{"formula": "ordered In0.5Ga0.5P0.5As0.5", "sg": "P3m1, no. 156", "case": "neutral In vacancy, 36 atoms per supercell", "xc": "PBE", "mean radial shift ⟨Δr⟩ of the defect's first neighbours (negative if inward) [Å]": -0.226, "maximum atomic displacement in the host lattice [Å]": 0.263}
{"formula": "ordered PbTe0.5S0.5", "sg": "P4/mmm, no. 123", "case": "(110) slab, film 12.6 angstroms in thickness", "xc": "LDA (VWN)", "remark": "doubtful: it includes the strain energy of another functional's geometry", "surface formation energy [J m⁻²]": 0.20}
{"formula": "Tl2O3", "sg": "R-3c", "case": "neutral Tl interstitial, 30-atom cell", "xc": "PBE", "maximum atomic displacement in the host lattice [Å]": 2.404}
{"formula": "Ga2AlP2Sb", "sg": "P3m1", "case": "neutral Sb interstitial, 24-atom cell, from the pure elements", "xc": "RPBE", "remark": "doubtful: it includes the strain energy of another functional's geometry", "defect formation enthalpy ΔHf [eV]": 4.13}